First-principles data

When Fe6AlGe (Cmmm, #65) is calculated with r2SCAN meta-GGA, the Ge 4p orbital occupancy per atom is 3.3 and the occupied Ge 4p band centre relative to E_F is -4.62 eV.
When Zr2CoAl3 (P63/mmc, #194) is calculated with r2SCAN meta-GGA, the bulk modulus is 128 GPa.
When La5Sn2N2 (P4/mmm, #123) is calculated with r2SCAN+rVV10, the D(E_F) with spin-orbit interaction is 0.33 per eV per atom.
We ran r2SCAN meta-GGA on Sr2Rh4AgSn3 (P-4m2) and found that its worst-axis ρ_0λ is 34.2 ×10⁻¹⁶ Ω m².
We ran r2SCAN meta-GGA on Sr2RhZrO6 (P-1) and found that its worst-axis ρ_0λ is 33.6 ×10⁻¹⁶ Ω m² and its spin polarisation of the current is -100 %.
When CaPbCdCl6 (P-31c, #163) is calculated with r2SCAN+rVV10, the in-plane (ab) electron effective mass is 0.96 m0 and the m_e*[001] is 0.74 m0.
We ran r2SCAN meta-GGA on Ag2Al2SnS6 (C2/m, #12) and found that its K/μ is 2.32, its speed of longitudinal sound waves is 3.79 km s⁻¹, its transverse wave speed c_T is 1.98 km s⁻¹, its Debye sound velocity v_D is 2.22 km s⁻¹, its Debye temperature (Θ_D) is 235 K and its amorphous limit of the lattice thermal conductivity is 0.55 W m-1 K-1.
We ran r2SCAN meta-GGA on ThCoSiC (P4/nmm, #129) and found that its R(450 nm) is 42 %, its R(550 nm) is 37 %, its R(633 nm) is 42 % and its R(650 nm) is 42 %.
We ran HSE06 hybrid DFT on FePd9Ag2 (P4/mmm) and found that its computed band-gap energy is 0.00 eV.
When FrMgI3 (P63/mmc) is calculated with HSE06 hybrid DFT, the computed minimum direct band gap is 4.18 eV, the computed E_g (with SOC) is 3.87 eV and the computed lowest direct energy gap with spin–orbit effects is 3.89 eV.
We ran r2SCAN meta-GGA on Li6ReO6 (P-1, #2) and found that its mean atomic volume is 9.3 Å³ per atom.
We ran r2SCAN meta-GGA on Cu6AgIn (P-6m2, #187) and found that its ΔH_f is 0.04 eV/atom.